* (001)-oriented intermetallic Nb2WMo2 surface [C2/m], d_slab = 8.2 Å: DFT (PBEsol) average DOS within approximately ±0.2 eV of the Fermi level 1.036 states/eV per atom
* SbVN2Cl2 [R3m], 2D sheet, number of layers: 1: vdW-DF-C09 average DOS within approximately ±0.2 eV of the Fermi level 0.389 states/eV per atom, spin polarisation near the Fermi level 16.93 %, largest atomic spin magnetic moment 0.327 Bohr magnetons
* NaMoO2 (sodium molybdenum oxide) [R-3m]: r2SCAN meta-GGA average DOS within approximately ±0.2 eV of the Fermi level 0.261 states/eV per atom, average electron speed at the Fermi level 6.694 10⁵ m/s
* (0001)-oriented hcp Cu surface, d_slab = 10.6 Å: rSCAN average DOS within approximately ±0.2 eV of the Fermi level 0.332 states/eV per atom
* TaWSe4 (tantalum tungsten selenide) [Cm]: PBE+D3(BJ) average DOS within approximately ±0.2 eV of the Fermi level 0.490 states/eV per atom
* (001)-oriented Pt2Mo-type VNi2 surface [Immm], d_slab = 7.5 Å: PW91 average DOS within approximately ±0.2 eV of the Fermi level 1.415 states/eV per atom
* (11-20)-oriented WSiC2 surface [P63mc], d_slab = 4.6 Å: r2SCAN+SOC average DOS within approximately ±0.2 eV of the Fermi level 0.229 states/eV per atom
* CSi3 [P3m1]: DFT (PBEsol) average DOS within approximately ±0.2 eV of the Fermi level 0.256 states/eV per atom, average electron speed at the Fermi level 5.772 10⁵ m/s
* HfVSe4 (hafnium vanadium selenide) [P2/m], 2D sheet, number of layers: 1: DFT (PBEsol) average DOS within approximately ±0.2 eV of the Fermi level 0.472 states/eV per atom, spin polarisation near the Fermi level 77.41 %, largest atomic spin magnetic moment 1.155 Bohr magnetons
* WSnTe4 (tungsten tin telluride) [Imma], (110) surface, d_slab = 11.1 Å: r2SCAN+rVV10 (remark: doubtful: the cells may differ in a second way, such as a distortion that only some of them made, so their differences needn't come from the stated change) average DOS within approximately ±0.2 eV of the Fermi level 0.334 states/eV per atom
* intermetallic K2Au3, slab model of the (100) surface, slab thickness of about 7 Å: PBEsol+D3(BJ) (remark: doubtful) average DOS within approximately ±0.2 eV of the Fermi level 0.351 states/eV per atom
* MnNiP [Pnma], (010) surface, 3.4 Å film: DFT (PBE) average DOS within approximately ±0.2 eV of the Fermi level 0.716 states/eV per atom, spin polarisation near the Fermi level -13.56 %, largest atomic spin magnetic moment 3.265 Bohr magnetons
* bcc Fe [Im-3m]: DFT (PBE) average DOS within approximately ±0.2 eV of the Fermi level 0.923 states/eV per atom, average electron speed at the Fermi level 4.121 10⁵ m/s, spin polarisation near the Fermi level 48.03 %, largest atomic spin magnetic moment 2.175 Bohr magnetons [observed: ordered moment 2.175 μB (α, for Fe, 300 K, spin moment)]
* GaAl2NAs2 [Imm2]: r2SCAN+D3(BJ) average DOS within approximately ±0.2 eV of the Fermi level 0.012 states/eV per atom
* (100)-oriented alpha-WP2 surface, d_slab = 7.4 Å: PW91 average DOS within approximately ±0.2 eV of the Fermi level 0.496 states/eV per atom
* Ag, (10-10) film, about 7 Å thick: WC (remark: doubtful) average DOS within approximately ±0.2 eV of the Fermi level 0.256 states/eV per atom
* (110)-oriented intermetallic ScHfCu2 surface [P4/mmm], d_slab = 11.3 Å: r2SCAN meta-GGA average DOS within approximately ±0.2 eV of the Fermi level 1.013 states/eV per atom
* (010)-oriented GeSiC surface [Imm2], d_slab = 6.8 Å: PBE+D3(BJ) average DOS within approximately ±0.2 eV of the Fermi level 0.173 states/eV per atom
* (100)-oriented intermetallic W3Mo2 surface [C2/m], d_slab = 19.5 Å: DFT (PBEsol) average DOS within approximately ±0.2 eV of the Fermi level 0.651 states/eV per atom
* η-AuSn4 [Ccce]: r2SCAN+rVV10 average DOS within approximately ±0.2 eV of the Fermi level 0.403 states/eV per atom
* TiIrSi2 (titanium iridium silicide) [Pmc21], (010) surface, d_slab = 13.9 Å: vdW-DF-cx average DOS within approximately ±0.2 eV of the Fermi level 0.627 states/eV per atom
* Ti2VC3 (titanium vanadium carbide) [Immm], (001) surface, d_slab = 9.0 Å: DFT-LDA average DOS within approximately ±0.2 eV of the Fermi level 0.453 states/eV per atom
* Co2HfSi2 (cobalt hafnium silicide) [I4/mmm], (100) surface, d_slab = 3.7 Å: DFT (PBEsol) average DOS within approximately ±0.2 eV of the Fermi level 0.848 states/eV per atom
* TaTiS2Se2 [C2/m]: DFT (PBE) average DOS within approximately ±0.2 eV of the Fermi level 0.411 states/eV per atom